Computed values

| crystal | symmetry | case | functional | remark | net spin magnetization integrated over the cell [μ_B] | largest local magnetic moment (spin contribution) [μ_B] |
|---|---|---|---|---|---|---|
| orthorhombic Cd2GeAs4 | Pnma, No. 62 | molybdenum at the cadmium position, 1/8 substitution | SCAN+rVV10 | - | 1.999 | 1.633 |
| Cs2Al2As2O9 | P-1 | Sn substituting for As, 1 in 8 | PBEsol | - | 0.999 | 0.581 |
| tetragonal indium germanate | I41/amd, No. 141 | molybdenum at the indium position, 1/8 substitution | PBEsol | doubtful: the moment doesn't fit the electron count, so bands are partly filled on this k-mesh | 2.891 | 2.345 |
| orthorhombic B4PAs2Sb | Pmm2, No. 25 | neutral phosphorus monovacancy, 32 atoms per supercell | MVS | doubtful: the moment doesn't fit the electron count, so bands are partly filled on this k-mesh | 0.502 | 0.167 |
| tetragonal ordered Hg0.8Zn0.2Se | I-4m2, No. 119 | silver at the zinc position, 1/5 substitution | HISS | doubtful | 0.250 | 0.026 |
| rhombohedral Sb4Te3 | R-3m, No. 166 | chromium at the antimony position (3-fold site), 1/16 substitution | PBEsol | doubtful: the moment doesn't fit the electron count, so bands are partly filled on this k-mesh | 3.368 | 3.304 |
| cubic TiCoCuSn | F-43m, No. 216 | bismuth at the tin position, 1/8 substitution | vdW-DF-cx | doubtful: the moment doesn't fit the electron count, so bands are partly filled on this k-mesh | 0.823 | 0.166 |
| R-phase bismuth ferrite | - | vanadium at the bismuth position, 1/8 substitution | HLE16 | - | 1.996 | 3.894 |